Calculated properties

formula, space group, system, functional, result
Ag3In, "P-3m1, no. 164", under biaxial strain of -1.2% in the (0001) plane, LAK, "density of states within about 0.2 eV of the Fermi level 0.277 states/eV per atom; energy relative to the unstrained cell 1.937 meV/atom; mean in-plane stress, positive in tension -1.103 GPa"
RhCo11, "Pmm2, no. 25", under biaxial strain of +3% in the (100) plane, MACE-MPA-0 (machine-learned potential), volume 12 Å³/atom
In3GaTe4, "I-42m, no. 121", -, GGA-PBEsol, volume 30 Å³/atom
trigonal Te, -, -1% [1-100] uniaxial strain, r²SCAN+D4, "energy relative to the unstrained cell 0.184 meV/atom; uniaxial stress, positive in tension -0.174 GPa"